First-principles data

compound  symmetry  case  theory  remark  result  measured
MgLaCu2  Fm-3m, no. 225  (111) in-plane biaxial strain of +2.4%  PET-OMAD-S (machine-learned potential)  -  strain energy 2.679 meV per atom; average of the two in-plane principal stresses (tension taken as positive) 1.403 GPa  -
GaSeI  C2/m, no. 12  -  LDA  -  hole conductivity effective mass (directional harmonic mean) 0.421 mₑ; shear modulus (VRH average) 9.30 GPa; modulus of elasticity (Hill average) 23.89 GPa; Poisson's ratio (Voigt–Reuss–Hill average) 0.284  -
Hf3TaN4  P-6m2, no. 187  -  HSE12s  -  computed bandgap 0.0 eV  -
Zr2RuSi2  Immm, no. 71  -1% uniaxial deformation along [001]  r2SCAN  -  cell length a 3.838 Å; length of lattice vector b 5.298 Å; c-axis lattice parameter 8.173 Å; mass density 6.788 g/cm^3; average distance from each atom to its closest neighbor 2.557 Å; minimum distance from Si to its nearest neighbors 2.399 Å  -
MnCuGa  P63/mmc, no. 194  -  vdW-DF  -  magnetic moment 1.0 μB/atom  -
Cs2SrMnI2Br4  I4/mmm, no. 139  -  HSEsol  -  magnetic moment 0.5 μB/atom  -
CsYTe2  R3m, no. 160  -  r2SCAN  -  enthalpy of formation -1.7 eV/atom  -
BeZn3Te4  I-42m, no. 121  (001) in-plane biaxial strain of -2%  r2SCAN  -  strain perpendicular to the (001) plane 1.993 %  -
Sn2Ge2S3Se  Cm, no. 8  (001) in-plane biaxial strain of -2%  PBEsol  without LO-TO splitting  maximum zone-center phonon frequency (no LO-TO splitting) 230 cm-1  -
ZnSnSb2  I-42d, no. 122  -1% uniaxial deformation along [110]  SOGGA  without LO-TO splitting  maximum zone-center phonon frequency (no LO-TO splitting) 209 cm-1  -
La2Hf2O7  C2/m, no. 12  -  MACE-MPA-0+D3(BJ) (machine-learned potential)  -  enthalpy of formation -3.7 eV/atom  -
hexagonal FeGe  P6/mmm  -  r2SCAN  -  average DOS within approximately ±0.2 eV of the Fermi level 0.522 states/eV per atom; spin polarization near E_F 2.56 %; maximum site-projected spin moment 2.377 μ_B  ordered moment = 1.67 μB (hexagonal, for Fe, 4.2 K)
In2Al2P3As  R3m  -  HSE06  -  computed bandgap 1.6 eV  -
RhCuAl4  P4/mcc, no. 124  -  PBEsol  -  average DOS within approximately ±0.4 eV of the Fermi level 0.396 states/eV per atom  -
Ga2B2As2PSb  P2, no. 3  -  r2SCAN  -  enthalpy of formation 0.0 eV/atom  -
CaGa2Te4  Cccm  -  HSE06  -  computed bandgap 1.0 eV  -
ZrTa2CN2  I4mm  -  r2SCAN  -  enthalpy of formation -1.2 eV/atom  -
ScNaSe2  R3m, no. 160  in the ScAgSe2 lattice  r2SCAN  without LO-TO splitting  maximum zone-center phonon frequency (no LO-TO splitting) 318 cm-1  -
MgPbCdO2ICl  Cm, no. 8  -  r2SCAN+rVV10  -  average electron effective mass 0.65 mₑ  -
Zr2PdSb3  P-4m2, no. 115  -  PET-MAD-S 1.6 (machine-learned potential)  -  cell volume per atom 23 Å3/atom  -
LiMoCl6  R-3, no. 148  -  PBEsol+DMFT  -  computed bandgap 0.0 eV  -
VAg3  Pm-3m, no. 221  -  SevenNet-l3i5 (machine-learned potential)  -  incompressibility 92 GPa  -
VWRhNi  Pmmm, no. 47  in the VWRhPt lattice  HSE12  doubtful  lowest zone-center optical phonon frequency (negative if imaginary) 104.0 cm-1  -
Ba2MgS2Br2  I4/mmm, no. 139  (100) in-plane biaxial strain of +2%  r2SCANh  -  computed bandgap 3.4 eV  -
Ba2ZnF6  P-3m1, no. 164  -  HSE06  -  computed bandgap 8.1 eV  -
Cd2AsI  I-42d, no. 122  P = 2 GPa  PBEsol  without LO-TO splitting  maximum zone-center phonon frequency (no LO-TO splitting) 259 cm-1  -
MgBePb2As4  I-4, no. 82  -  BEEF-vdW  without LO-TO splitting  maximum zone-center phonon frequency (no LO-TO splitting) 468 cm-1  -
TaNbPt2S6Se2  Cm, no. 8  (001) in-plane biaxial strain of -4.5%  rVV10  -  cell volume per atom 19 Å3/atom  -
YSbS3  P21/m  -  PBEsol  -  computed bandgap 0.7 eV  -
BaAsPN4  Cc  -  PET-MAD-S 1.6 (machine-learned potential)  without LO-TO splitting  maximum zone-center phonon frequency (no LO-TO splitting) 1017 cm-1  -
chalcopyrite CdGeAs2  -  uniaxial ε_[110] = +3%, ε_⊥ = 0  GAM  -  lowest zone-center optical phonon frequency (negative if imaginary) 48.10 cm-1  -
antifluorite Mg2Si  -  (111) in-plane biaxial strain of +1%  r2SCAN  -  strain energy 1.826 meV per atom; average of the two in-plane principal stresses (tension taken as positive) 1.362 GPa  -